{"formula": "the Σ99 (771)[1-10] symmetric tilt grain boundary in diamond-cubic Si", "xc": "HSE06", "remark": "from thin grains and few k-points, so it can be tenths of an eV off; a lower structure may exist; may depend on the cell's size", "calculated band gap [eV]": 1.01, "highest occupied level relative to the bulk valence band maximum [eV]": 0.03, "lowest empty level relative to the bulk conduction band minimum [eV]": -0.10}
{"formula": "Σ21 (111) twist grain boundary in diamond-cubic C", "xc": "HSE06", "remark": "from thin grains and few k-points, so it can be tenths of an eV off", "calculated band gap [eV]": 5.61, "highest occupied level relative to the bulk valence band maximum [eV]": -0.13, "lowest empty level relative to the bulk conduction band minimum [eV]": 0.15}
{"formula": "GaN", "sg": "P63mc, #186", "case": "wurtzite structure, in hydrostatic tension", "xc": "HSE06 on r2SCAN geometries", "remark": "on a coarse k-mesh that may miss the band edges", "band gap (at r2SCAN's highest stress) [eV]": 0.49}
{"formula": "Σ19 (116)[1-10] symmetric tilt grain boundary in rock-salt MgO", "xc": "HSE06", "remark": "from thin grains and few k-points, so it can be tenths of an eV off", "calculated band gap [eV]": 4.17, "highest occupied level relative to the bulk valence band maximum [eV]": 0.71, "lowest empty level relative to the bulk conduction band minimum [eV]": -1.65}
{"formula": "InP", "sg": "F-43m, #216", "case": "ordered alloy with C substituting for 1 of 8 P atoms, neutral In8P7C cell of symmetry F-43m, in tension along [111], other stresses relaxed", "xc": "HSE06 on r2SCAN geometries", "remark": "on a coarse k-mesh that may miss the band edges", "band gap (from the highest filled to the lowest empty level, so zero if the guest adds carriers, at r2SCAN's highest stress) [eV]": 0.00}
{"formula": "the Σ19 (331)[1-10] symmetric tilt grain boundary in diamond-cubic Ge", "xc": "HSE06", "remark": "from thin grains and few k-points, so it can be tenths of an eV off", "calculated band gap [eV]": 0.62, "highest occupied level relative to the bulk valence band maximum [eV]": -0.10, "lowest empty level relative to the bulk conduction band minimum [eV]": -0.20}
{"formula": "AlN", "sg": "P63mc, #186", "case": "wurtzite structure, in compression along [2-1-10], other stresses relaxed", "xc": "r2SCAN", "remark": "on a k-mesh that may miss the band edges; past the first instability in r2SCAN", "calculated band gap (at 28% compressive strain) [eV]": 0.00, "calculated band gap (at 29% compressive strain) [eV]": 0.00, "calculated band gap (at 29.5% compressive strain) [eV]": 0.00, "calculated band gap (at 30% compressive strain) [eV]": 0.00}
{"formula": "GaAs", "sg": "F-43m, #216", "case": "ordered alloy with C substituting for 1 of 8 As atoms, neutral Ga8As7C cell of symmetry F-43m, in tension along [111], other stresses relaxed", "xc": "HSE06 on r2SCAN geometries", "remark": "on a coarse k-mesh that may miss the band edges", "band gap (from the highest filled to the lowest empty level, so zero if the guest adds carriers, at r2SCAN's highest stress) [eV]": 0.00}
{"formula": "Si3N4", "sg": "P63/m, #176", "case": "β-Si3N4-type structure, in shear on (01-10) along [2-1-10], other stresses relaxed", "xc": "HSE06 on r2SCAN geometries", "remark": "on a coarse k-mesh that may miss the band edges", "band gap (at r2SCAN's highest stress) [eV]": 4.34}